Calculated properties

At the TASK level, O_i near the a-HfO₂/a-SiO₂ interface (3.4 Å from interface 2 in a-HfO₂, bonded to 2 O for q = +2 and to 4 Hf for q = -2) (remark: one site in one model; includes a wider rearrangement of the stack; the defect moves or rebonds away from this site; the same calculation in HSE06 missed its lab check) shows a spacing of the (q/q−1) and (q+1/q) charge transition levels, U_eff = ε(q/q−1) − ε(q+1/q), at q = -1 of -1.10 eV.

According to HSE06 ΔSCF, an added S atom (bonded to 1 H at 1.34 Å and 1 Si at 2.11 Å with an angle of 95°; 2.8 Å into the amorphous SiO2 from the interface) at a Si dangling bond (backed by two O and one Si) with added SH (charge 0; 2.1 Å into the amorphous SiO2 from the interface) in a stack of SiO₂ layer on the (110) surface of silicon (remark: atoms' shifts narrowly missed their lab check; one small model of the interface) has a S 2p3/2 BE (vs. Si VBM, calibrated to one measured peak) of 162.28 eV.

At the rev-vdW-DF2 level, interstitial S in the Pt(111) subsurface (2.1 S atoms/nm², lowest-energy site 2.15–4.3 Å below the surface) (remark: this method missed its lab check on pure metals; in this small cell a structure with slid planes lies lower) shows a sulfur absorption energy from H₂S gas with release of H₂ gas (positive = endothermic) of 2.32 eV and a relative energy vs. surface S of 4.40 eV.

At the ωB97M-V/SMD//B3LYP-D4 with 12 explicit outer waters and a learned potential's vibrations level, the aqueous conversion of [Bi(C2H8N2)2(H2O)4]³⁺ (dodecahedral, singlet, ligand bound by 4 amine N) to [Bi(C2H8N2)2(H2O)2]³⁺ (octahedral, singlet, ligand bound by 4 amine N) (balanced by liquid water; ligand, in any protonation state: ethylenediamine) (remark: not checked against measurements; unsure by about 10 kJ/mol) shows a standard Gibbs energy change at 25 °C of 10.0 kJ/mol.